* Al₂MoRh₃ [P4/mmm, no. 123]: hybrid DFT (HSE06) calculated band gap 0.00 eV
* rocksalt PbSe: hybrid DFT (HSE06) calculated band gap 0.78 eV [experiment: band gap 0.28 eV (direct)]
* Ir₂Sc₃Sn₃ [P-62m, no. 189]: GAM calculated band gap 0.00 eV
* SrCaO4 [C2]: WC formation energy -2.16 eV per atom